Computed values

At the DFT-r2SCAN level, V migration by the interstitial mechanism in ZnO [P63mc] (wurtzite, charge +2, unpaired electrons: 3) (remark: In r2SCAN a form with the displaced host atom further from the guest, or the host further rearranged, lies up to 0.2 eV below the lowest compact form; At the lowest form or the saddle a carrier is only weakly bound, and spreads over much of the supercell) shows an E_m in the (0 0 1) plane of 1.04 eV and an upper bound on the 3D migration barrier of 1.26 eV.
At the DFT-r2SCAN level, an isolated As solute atom in WRu3 [P-6m2] (remark: it replaces W; with a chemical potential of 0.0 eV for the replaced atom) shows an enthalpy of dissolution of the solute from its elemental form of 0.02 eV.
According to DFT-r2SCAN, a (100)-oriented Cu2PtO5 surface [C2/c] (outermost layer O, subsurface Cu) has a sphere-integrated magnetic moment of the topmost oxygen atoms of 0.38 μ_B.
At the DFT-HSE06 level, interstitial aluminum in AlVO4 [P-1] shows an E(+3/+2) - E_VBM of 1.50 eV, an E_CBM - E(+3/+2) of 3.21 eV, an E(+2/0) - E_VBM of 2.82 eV and an E_CBM - E(+2/0) of 1.90 eV.